Calculated properties

* the gas-phase reaction HfCpCl3 + B(OH)(OSiH3)2 → Hf(OB(OSiH3)2)Cl3 + CpH, second reactant: a molecular model of boron's hydroxyl; surface modeled: silica: transition-state theory with Eckart tunneling on PW6B95-D3(BJ)//ωB97X-D3(BJ) (remark: not checked against measurements; another of the model's groups binds in the highest saddle, which may lie too low; part of the path wasn't followed, so the barrier may be higher) log10 of the bimolecular rate constant in cm³/(molecule·s) at 100 °C (high-pressure limit) -26.1, log10 of the bimolecular rate constant in cm³/(molecule·s) at 200 °C (high-pressure limit) -24.2, log10 of the bimolecular rate constant in cm³/(molecule·s) at 300 °C (high-pressure limit) -23.0, log10 of the bimolecular rate constant in cm³/(molecule·s) at 400 °C (high-pressure limit) -22.0
* gas-phase oxidative addition Rh(EtCp)(CO) + CH3CH2I → Rh(C2H5)(EtCp)I(CO): transition-state theory with Eckart tunneling on PBE0-D3(BJ)//ωB97X-D3(BJ) (remark: the same calculation in ωB97M-V missed its lab check on rates; overstated, as the saddle lies below the reactants; may be far slower at low pressure; backside and radical paths weren't searched) log10 of the bimolecular rate constant in cm³/(molecule·s) at 100 °C (high-pressure limit) -12.2, log10 of the bimolecular rate constant in cm³/(molecule·s) at 200 °C (high-pressure limit) -13.0, log10 of the bimolecular rate constant in cm³/(molecule·s) at 300 °C (high-pressure limit) -13.4, log10 of the bimolecular rate constant in cm³/(molecule·s) at 400 °C (high-pressure limit) -13.8